Calculated properties

We ran LDA on CuInSn2O6 in No. 146 and found that its density of states within about 0.4 eV of the Fermi level is 0.138 states/eV per atom. When As_Sb (q = 0) (site 1 of 4) in InGa5As2Sb4 in No. 1 (24-atom cell, μi = μi(pure element)) is calculated with LDA (remark: doubtful: it includes the strain energy of another functional's geometry), the formation energy is 0.04 eV. We ran r²SCAN on the GaAl4P5 (11-20) surface in No. 160 (5.8 Å thick film) and found that its electron affinity is 5.14 eV. We ran PBEsol on Sb substituting for Cu in CuAl2O4 in I41/amd (1 in 4) and found that its density of states within about 0.4 eV of the Fermi level is 0.343 states/eV per atom, its spin polarisation near the Fermi level is -20.83 % and its largest spin moment on one atom is 0.307 μB. When Zn_Cd (q = 0) in CdZnSSe in No. 25 (biaxially strained by +0.75% in the (100) plane (tetragonal {100}), cell of 32 atoms, relative to the elemental phases) is calculated with PET-OMAD-S (machine-learned potential), the formation energy is -0.22 eV. We ran PBEsol on PdNi2 in No. 164 and found that its lattice constant a is 2.596 Å and its lattice constant c is 6.163 Å. When an ultrathin sheet of 1T-platinum(IV) selenide in No. 164 (1L) is calculated with LDA, the electron affinity is 4.54 eV. We ran PBEsol on O_i (q = 0) in tetragonal tungstic oxide in No. 129 (32-atom host supercell) and found that its largest shift of a host atom is 0.038 Å. When the (11-20) surface of Pb2SnS2Se in P3m1 (4.3 Å film) is calculated with WC, the ionization energy is 4.55 eV. We ran PET-OMat-S (machine-learned potential) on the (110) surface of ScHfCo2 in Fm-3m (4.4 Å film) and found that its surface energy is 1.52 J/m2. We ran PBEsol on the VAu4 (1 1 0) surface in No. 87 (4.5 Å thick film) and found that its mean distance to the nearest neighbour is 2.717 Å, its distance between the film's outermost nuclei is 3.350 Å and its shortest distance between two atoms is 2.705 Å. We ran rev-vdW-DF2 on an ultrathin sheet of TaSnS3Se in No. 6 (1L) (remark: doubtful) and found that its work function is 5.54 eV.